{"formula": "amorphous In-Ga-Zn oxide (In:Ga:Zn = 3:2:1)", "case": "Zn atom (neighbours O at 1.83, 1.91 and 2.05 Å; nearest metal Ga at 3.13 Å; 2.4 Å from the defect) at an O vacancy (charge +2; the missing O was bonded to 2 In, 1 Ga and 1 Zn; nearest metals In at 2.3 Å, In at 2.3 Å, Ga at 2.3 Å, Zn at 2.4 Å and Ga at 3.6 Å)", "xc": "HSE06 ΔSCF on r2SCAN geometries", "remark": "not checked against measurements; a learned potential made the glass; includes a lasting rearrangement of the glass; without the cell's charged background, about 0.2 eV higher per unit of positive charge", "core-level Zn 2p binding-energy shift (relative to its element's mean in the defect-free film) [eV]": 1.40}
{"formula": "gaseous Te(SiH3)Cl", "case": "name: chloro(silyl)tellurium", "xc": "binary-encounter-Bethe (BEB) theory on G0W0 levels//ωB97X-D3(BJ)", "remark": "not checked against measurements", "total electron-impact ionization cross section at 10 eV [Å²]": 0.419, "total electron-impact ionization cross section at 12 eV [Å²]": 1.25, "total electron-impact ionization cross section at 15 eV [Å²]": 3.46, "total electron-impact ionization cross section at 20 eV [Å²]": 6.94, "total electron-impact ionization cross section at 30 eV [Å²]": 11.2, "total electron-impact ionization cross section at 50 eV [Å²]": 13.7}
{"formula": "otherwise clean Si(001)-2×1, with its top layer of Ge", "case": "band of the twist of SiH2 bonded to two Ge (one mode per cell) at the reacting site before the step SiH2* → SiH* + H* (bridging neighbouring atoms of two dimers in one row (Ge and Ge)), 2.4 nm² cell", "xc": "rev-vdW-DF2", "remark": "not checked against measurements", "infrared intensity (per cell, field normal to the surface) [km/mol]": 0.0}
{"formula": "amorphous In-Ga-Zn-O (In:Ga:Zn = 1:4:1)", "case": "O atom (bonded to 2 Ga and 1 Zn; 2.69 Å from the defect) at an O vacancy holding two H (charge 0; as two H on metals; the missing O was bonded to 3 Ga and 1 Zn; nearest metals Ga at 1.7 Å, Ga at 2.0 Å, Ga at 2.4 Å, Zn at 2.7 Å and Ga at 3.5 Å)", "xc": "r2SCAN", "remark": "such values missed their lab check; a learned potential made the glass", "quadrupole coupling C_Q of ¹⁷O [MHz]": 4.88, "field-gradient asymmetry η": 0.84}
{"formula": "2H-MoS2", "sg": "P6_3/mmc", "case": "complex of S-site O and H in an interstitial position, 2H polytype, at the measured lattice, charge 0, Cs symmetry, atom: the defect's O, with 1 H and 3 Mo as neighbours", "xc": "r2SCAN", "single-atom (Einstein) wavenumber (stiffest axis, with all other atoms held) [cm-1]": 953, "single-atom (Einstein) wavenumber (middle axis, with all other atoms held) [cm-1]": 458, "single-atom (Einstein) wavenumber (softest axis, with all other atoms held) [cm-1]": 382}
{"formula": "gaseous diborane (B2H6)", "case": "B atom (bonded to 4 H and B; one of 2 alike), free gas-phase molecule", "xc": "all-electron r2SCAN ΔSCF on r2SCAN+rVV10 geometries", "core-level B 1s binding-energy shift (relative to B bonded to 3 Cl in gaseous BCl3) [eV]": -3.18}
{"formula": "hexagonal La2O3", "case": "complex of La-site Y and La-site Y, charge -1, spin 1/2, about C1 symmetry, nucleus: La with 7 O at 2.35 to 2.89 Å, with the most spin", "xc": "r2SCAN on HSE06 geometries", "remark": "the defect's images may have set the spin's place; the isotropic part lacks core polarization", "isotropic ¹³⁹La hyperfine coupling a [MHz]": 0.43, "axial ¹³⁹La hyperfine coupling b (A∥ = a + 2b) [MHz]": 5.51}
{"formula": "perovskite BaZrO3 with 2 Na substituting for Ba and 1 O vacancy per 8 formula units", "case": "lowest-total-energy arrangement found, relaxed lattice and positions, Pmm2, c ≥ b ≥ a in pseudocubic axes", "xc": "PBEsol", "remark": "the same calculation in PBEsol on the r2SCAN+rVV10 structure missed its lab check", "optical permittivity along a": 4.70, "optical permittivity along b": 4.75, "optical permittivity along c": 4.62}
{"formula": "α-cristobalite SiO2(101) surface with 4.9 single silanol groups/nm²", "case": "reaction O-SiH2(NEt2)* + H2O2 → O-SiH2(OOH)* + HNEt2 (co-reactant's ligand exchange; following O-H* + SiH2(NEt2)2 → O-SiH2(NEt2)* + HNEt2; the grafted Si is bonded to one O of the surface), simulation box cross-sectional area: 1.63 nm2", "xc": "rev-vdW-DF2//r2SCAN+rVV10", "remark": "not checked against measurements; other bonds change too", "reaction energy (from the separated reactants to the separated products) [eV]": -0.23, "reaction energy (from the separated reactants to the adsorbed products, before desorption) [eV]": -1.04, "desorption energy of the gaseous product [eV]": 0.82}
{"formula": "loss of one F atom from adsorbed SiF2N(CH3)2 to the surface, forming SiFN(CH3)2* and F*, on Si-terminated Mo5Si3(110)", "xc": "r2SCAN+rVV10//rev-vdW-DF2", "remark": "the same calculation in rev-vdW-DF2 missed its lab check", "activation barrier from the adsorbed reactant [eV]": 0.94}
{"formula": "Ga_Hf defect near the interface between amorphous HfO2 and the amorphous InGa3Zn2O8 beneath it", "case": "within a-HfO2, 0.8 Å beyond interface 2, first shell of 6 O", "xc": "HSE06", "remark": "one site in one model; a metastable level; this method missed its lab check", "transition level above valence band of amorphous InGa3Zn2O8 (0/-1) [eV]": 0.75, "transition level below conduction band of amorphous InGa3Zn2O8 (0/-1) [eV]": 2.11, "transition level above valence band of amorphous HfO2 (0/-1) [eV]": 0.68, "transition level below conduction band of amorphous HfO2 (0/-1) [eV]": 4.87}
{"formula": "amorphous Ga-Zn oxide (Ga:Zn = 2:1)", "case": "Ga atom (bonded to 4 O; 3.11 Å from the defect) at interstitial H (charge +1; as a hydroxyl; nearest metals Zn at 2.3 Å, Ga at 2.4 Å, Zn at 2.8 Å, Ga at 3.0 Å and Ga at 3.1 Å)", "xc": "HSE06 on r2SCAN geometries", "remark": "such values missed their lab check; a learned potential made the glass; the sign means little, as η is near 1", "quadrupole coupling C_Q of ⁷¹Ga [MHz]": 15.9}
{"formula": "second transition state in the aqueous cleavage of the Si-Si bond of Si(SiH3)(OH)2-SiH3 (a cluster model of silicon) by HF", "case": "4 further explicit waters, etchant at 1 mol/L, associative path; at this point: Si-Si breaks and 2 H transfers", "xc": "B3LYP-D4/C-PCM", "Si-Si distance (bond to the leaving group) [Å]": 3.320, "magnitude of the imaginary frequency [cm-1]": 80}
{"formula": "S substituting for Cu at the coincidence interface of Al-terminated θ-CuAl2(001) with N-terminated WC-type TaN(0001)", "case": "substituting at the Cu site of greatest compression, areal density one solute per 1.08 nm², 3:15 cell matching, rotation angle 15°, TaN in-plane strains of 0.1% and -3.7%", "xc": "r2SCAN", "remark": "not checked against measurements; an idealized interface, with no sites tried inside the TaN; the solute relaxes over 1 Å off that site", "segregation energy from its most stable form, off the lattice sites beside an empty Cu site, in bulk CuAl2 (negative if bound) [eV]": -0.99}
{"formula": "CH3 adsorbed on the Rh(211) surface with 1.7 preadsorbed acetylacetonate ligands per nm²", "case": "1.78 nm² cell, acac: acetylacetonate", "xc": "RPBE//rev-vdW-DF2", "remark": "the same calculation in rev-vdW-DF2 missed its lab check on clean surfaces; the clean surface's cell may differ in width", "change in adsorption energy from the clean surface (positive if weaker) [eV]": 0.05}
{"formula": "MgZnO2 (Pmc21) with Sb on 6.25% of the Zn sites (1.3×10²¹ cm⁻³)", "case": "ordered alloy, periodic array of neutral dopants, at the undoped r2SCAN lattice, site symmetry m, no spin-orbit coupling", "xc": "HSE06 on r2SCAN geometries", "remark": "not checked against measurements; another form is close in energy, and other methods may prefer it", "spectral weight kept by the unfolded band (at the Fermi surface) [%]": 64, "share of the band on Sb (at the Fermi surface) [%]": 16, "share of the band on the replaced atom before doping (at the Fermi surface) [%]": 1.9}
{"formula": "gas-phase dissociative electron attachment e⁻ + AsMe2(NiPr2) → AsMe2 + NiPr2⁻", "xc": "r2SCAN-D4//ωB97X-D3(BJ)", "remark": "not checked against measurements", "thermochemical threshold energy at 0 K [eV]": 1.41}
{"formula": "beta-SiC", "case": "Si-site vanadium, most favourable atomic arrangement for each defect charge", "xc": "HSE06", "remark": "not checked against measurements", "change in formation energy at a hydrostatic volume change of -1.5% (charge 0) [meV]": 82, "change in formation energy at a hydrostatic volume change of +1.5% (charge 0) [meV]": -80, "change in formation energy at -2% biaxial strain in the (001) plane in the most favourable orientation (charge 0) [meV]": 68, "change in formation energy at +2% biaxial strain in the (001) plane in the most favourable orientation (charge 0) [meV]": -198, "change in formation energy at -1% strain under uniaxial stress along [110] in the most favourable orientation (charge 0) [meV]": 19, "change in formation energy at +1% strain under uniaxial stress along [110] in the most favourable orientation (charge 0) [meV]": -49}
{"formula": "gas-phase oxidative addition IrCp + CH3OH → IrH(CH3O)Cp", "xc": "r2SCAN-D4//ωB97X-D3(BJ)", "remark": "the same calculation in ωB97M-V missed its lab check on transition metals' reaction enthalpies; strong spin-orbit coupling is left out", "reaction enthalpy at 298 K [kJ/mol]": -291.3}
{"formula": "(0001) face of ruthenium with 25% of its hcp hollows filled by oxygen in a 2×2 superstructure", "case": "Cl atom (bonded to 3 Ru of the surface; one of 2 alike) of reacted WCl6 (split into Cl4W (on O and Ru) and 2 × Cl (on Ru)), surface coverage 0.99 nm⁻²", "xc": "RPBE ΔSCF on r2SCAN+rVV10 geometries", "remark": "its lab check passed, but had no case like this; other products may be lower", "core-level Cl 2p3/2 binding energy (from the Fermi level, calibrated to one measured line) [eV]": 198.45}
{"formula": "bare wurtzite ZnO(10-10)", "case": "N atom (in C2H6N; bonded to 2 C, and to 2 Zn of the surface) of the adsorbed product of the step SiH(NMe2)3 → SiH(NMe2)2* + NMe2*, coverage 0.75 per nm²", "xc": "PBEsol ΔSCF on r2SCAN+rVV10 geometries", "remark": "its lab check passed, but had no case like this; the product may have lower forms", "core-level N 1s binding energy (from the vacuum level of the adsorbate-free surface, calibrated to one measured line) [eV]": 403.13}
{"formula": "cubic CoSi2", "sg": "Fm-3m", "case": "suspended (110)-oriented film, 1.13 nm in thickness,, 6 layers of atoms, upper face decorated with ordered hydrogen adatoms at an areal density of 5 nm⁻²", "xc": "r2SCAN", "density of states at the Fermi level (per atom of the conductor) [states/(eV atom)]": 0.388}
{"formula": "Al(N(CH3)2)3 adsorbed on Al/Sc-terminated Al3Sc(111) precovered with 5.4 I per nm²", "case": "2.03 nm² cell", "xc": "optB88-vdW//rev-vdW-DF2", "remark": "the same calculation in rev-vdW-DF2 missed its lab check on clean surfaces; the surface itself rearranges; it binds differently on the clean surface", "change in adsorption energy from the clean surface (positive if weaker) [eV]": 1.07}
{"formula": "amorphous Ga2O3", "case": "O atom (bonded to 3 Ga; 3.75 Å from the defect) at an O vacancy holding two H (charge +2; as one H on metal and a hydroxyl; the missing O was bonded to 3 Ga; nearest metals Ga at 1.7 Å, Ga at 2.1 Å, Ga at 2.9 Å, Ga at 3.3 Å and Ga at 3.4 Å)", "xc": "r2SCAN", "remark": "such values missed their lab check; a learned potential made the glass", "quadrupole coupling C_Q of ¹⁷O [MHz]": 6.15, "field-gradient asymmetry η": 0.68}